With r2SCAN+rVV10, we obtain for the reaction OH* + BuSH → SBu* + H2O (BuSH = butanethiol) on model native oxide of Cu: Cu2O(100), bridging OH coverage 5.6 per nm² (1.43 nm² surface unit cell) a length of the new Cu-S bond in the product of 2.14 Å.